First-principles data

formula & space group & theory & remark & E_form [eV per atom] \\
\hline
Sb4Te4Se3S & P1 & PET-OMAD-S+D3(BJ) (machine-learned potential) & - & -0.15 \\
Cu2SiO3 & Imm2 & MS1 & doubtful: it includes the strain energy of another functional's geometry & -1.31 \\
Al6Pt4RhRu & I4/mmm & SCAN & - & -1.18 \\
Ca4Sn3As5 & Cm & HSE06 & - & -0.62 \\
SnCuLiMgS4 & I-4 & HSE06 & - & -0.95 \\
PtK2SeS & C2/c & PBEsol & - & -0.93 \\
ScZr3O & Pm-3m & OFR2 & - & -1.14 \\
HfW2VC4 & I4/mmm & PET-MAD-S 1.6 (machine-learned potential) & - & -0.32 \\
Nb4C3N & Fmm2 & r2SCAN & - & -0.54 \\
AuRbSeS & Pmc21 & r2SCAN & - & -0.72 \\
Sn2CuPdHf & I-4m2 & r2SCAN & - & -0.11 \\
PbTl2HgBr4 & C2/m & HSE06 & - & -0.87 \\
Nb2PtS4Se2 & P3m1 & rev-vdW-DF2 & - & -0.86 \\
VZrTiSe6 & R3 & PET-OMat-S (machine-learned potential) & doubtful: it includes the strain energy of another functional's geometry & -1.01 \\
Cu2HgGeS2Te2 & Fmm2 & r2SCAN & - & -0.22 \\
nickel arsenic sulfide & Pmn21 & SevenNet-l3i5 (machine-learned potential) & - & -0.35 \\
SnPtBa & P-6m2 & RPA@r²SCAN & doubtful: it includes the strain energy of another functional's geometry & -0.78 \\
AuNCO & P21/m & r²SCAN+D3(BJ) & - & -0.19 \\
Al3CuPt4 & P4/mmm & r2SCAN & - & -0.87 \\
Al4RhMo3 & Cmmm & SCAN & doubtful: it includes the strain energy of another functional's geometry & -0.40 \\
CdSnGeZnO4 & Pm & rSCAN & doubtful: it includes the strain energy of another functional's geometry & -1.28 \\
Pb5SSe3Te & I4mm & rVV10 & doubtful: it includes the strain energy of another functional's geometry & -0.55 \\
Pt2MoWTa4 & Amm2 & HSE06 & doubtful: it includes the strain energy of another functional's geometry & -0.40 \\
GaAsS3Se & P1 & r2SCAN & - & -0.35 \\
SnAgSr & P63/mmc & optB86b-vdW & - & -0.51 \\
HgBe3Te4 & P-43m & LDA & doubtful: it includes the strain energy of another functional's geometry & -0.24 \\
Na4OBrI & I4mm & PBEsol & - & -1.43 \\
AuSr2P & Fm-3m & PBEsol & - & -0.89 \\
ZnPb3SeTe3 & Cm & PBEsol & - & -0.34 \\
AlTiSc2 & Fm-3m & LDA & - & -0.12 \\
AlInHf4 & P-6m2 & PET-OMat-S (machine-learned potential) & - & -0.17 \\
TlCdSbTe & R3m & r2SCAN & - & -0.21 \\